## Ir(CH3C(O)CHC(CH2)O)(acac) adsorbed on Al/Ir-terminated IrAl(110), acac: acetylacetonate
r2SCAN+rVV10//rev-vdW-DF2 results
remark: the same calculation in rev-vdW-DF2 missed its lab check
formation energy (reference phases: Ir(s), CH4(g), H2O(g), H2(g)): 10.74 eV

## HfZrO4 (P-1), As on O's site, an ordered alloy, on the 2i site with 1 Hf + 2 Zr + 1 O neighbours at a mean 2.20 Å
HSE06 results
remark: an unsure finite-size correction; the host's gap may be too narrow; not checked against measurements
trap level E_t − E_v (3+/5+): 1.98 eV
trap depth E_c − E_t (3+/5+): 3.47 eV

## gas-phase silylation WH2Cp2 + SiH4 → WH2(SiH3)Cp + CpH
r2SCAN-D4//ωB97X-D3(BJ) results
remark: not checked against measurements; a ground state's spin is unsure; strong spin-orbit coupling is left out
H(products) − H(reactants) at 298 K: 294.6 kJ mol⁻¹

## bare Ir(111) following fluorine adsorption, 3.9 × 10¹⁴ cm⁻² F added, reaction HF(g) → F(surface) + 1/2 H2(g), surface unit cell of 0.76 nm²
RPBE//r2SCAN+rVV10 results
remark: r2SCAN+rVV10 missed its lab check
mean energy change of the reaction on going from zero to this coverage: 0.56 eV